Calculated properties

BEEF-vdW gives rutile titanium dioxide (P42/mnm, No. 136) a formation energy of -3.06 eV per atom. In the lab, it shows a formation enthalpy of -944 kJ/mol (rutile, 298 K).
LDA predicts that Mg3BN3 (P4/mmm) has a formation energy of -0.98 eV per atom.
PET-MAD-S 1.6 (machine-learned potential) predicts that Cd3HgSe3Te (Cm) has a formation energy of -0.59 eV per atom.
HSE06 gives SrMg2In (F-43m) a formation energy of -0.19 eV per atom.
OFR2 gives InGaNAs (Pmn21, No. 31) a formation energy of -0.26 eV per atom.
PET-OMAD-S (machine-learned potential) gives ordered Sr0.5Ca0.5La2CSn (I4/mmm, No. 139) a formation energy of -0.42 eV per atom.
PBEsol gives Ag2BaTe2 (P-3m1, No. 164) a formation energy of -0.74 eV per atom.
PBEsol predicts that Ag5Ni (Cmmm, No. 65) has a formation energy of 0.12 eV per atom.